Task: estimate the MS2 result for Na₂ZnTiTe₄ (I4̄) (remark: doubtful: it includes the strain energy of another functional's geometry).
Answer: formation energy -0.6 eV per atom

Q: What does MACE-MPA-0 (machine-learned potential) give for CoNi (Pmma) (pressure: 10 GPa)?
A: The volume is 10 Å³ per atom.